DFT results

compound, symmetry, functional, result
TaAlPt4, F-43m, HSE06, mean atomic volume 16.3 Å^3/atom
Ga6Se5S, P3m1, LDA, effective mass of electrons 0.11 m₀